First-principles data

According to HSE03, Nb2W2CN3 (Pmm2) has a calculated band gap of 0.00 eV.